compound  system  theory  mean Cr–O_carboxyl distance [angstrom]  average Cr–OH₂ bond length [angstrom]  n_HB donated to outer-shell waters  number of hydrogen bonds accepted from outer-sphere water molecules
[Cr(C3H3O4)(H2O)4]2+ (solvent: water)  octahedral, quartet, ligand bound by 2 carboxyl O, protonated at carboxyl O; ligand, in any protonation state: malonate  B3LYP-D4/C-PCM with 12 explicit outer waters  1.954  1.998  9  2